Simulation summary

C vacancy near the interface of SiO2 on the polar faces of 4H-SiC (model 3), 0.7 Å inside 4H-SiC from interface 2, where its C face (000-1) meets SiO2, site bonded to 4 Si by HISS (remark: one site in one model; a metastable level in HSE06; the defect moves or rebonds away from this site; not converged with the cell's size; the same calculation in HSE06 missed its lab check) → transition level above valence band of 4H-SiC (+2/+1) 3.17 eV